Q: What does revPBE give for orthorhombic Co₃Ni₂Y (Cmmm)?
A: The density of states within about 0.4 eV of the Fermi level is 1.290 states/eV per atom, the spin polarisation near the Fermi level is -63.24 % and the largest spin moment on one atom is 1.527 μB.